First-principles data

## Zr₂Al₂O₇ in non-crystalline form, reaction Zr-O + H2O → Zr-OH + H-O of one molecule with one Zr-O bond, at one 2.06 Å bond picked as typical, with the attacked Zr bonded to 8 O, and the leaving O to 3 Zr at angles of 111° and 121° to the bond, with the molecule beside it, before it reacts
r2SCAN+rVV10 results
remark: a learned potential made the glass; other bonds change too
Zr–O distance for the scissile bond (attacked to departing atom): 2.07 Å
distance between the attacked Zr and the O of the molecule: 3.12 Å
distance d(O–H) between the molecule's O and the H being transferred: 0.98 Å
distance d(O–H) between the leaving and transferred atoms: 2.28 Å

## amorphous ZrSiO4, reaction Zr-O + H2O → Zr-OH + H-O of one molecule with one Zr-O bond, at one 1.99 Å bond picked as typical, with the attacked Zr bonded to 8 O, and the leaving O to 1 Si and 1 Zr at an angle of 160° to the bond, at the transition state
r2SCAN+rVV10 results
remark: a learned potential made the glass; other bonds change too; the attacked bond doesn't fully break; a higher saddle may lie on the way
Zr–O distance for the scissile bond (attacked to departing atom): 2.30 Å
distance between the attacked Zr and the O of the molecule: 2.14 Å
distance d(O–H) between the molecule's O and the H being transferred: 2.03 Å
distance d(O–H) between the leaving and transferred atoms: 0.98 Å